Crystal	Space group	Method	Remark	ΔH_mix relative to Sc2S3 (Fddd) and Sc2Se3 (Fddd) [meV atom⁻¹]
Sc8Se7S5	C2	DFT-LDA	doubtful: it includes the strain energy of another functional's geometry	6.425
Sc2SeS2	#43	vdW-DF3-opt2	doubtful: it includes the strain energy of another functional's geometry	6.831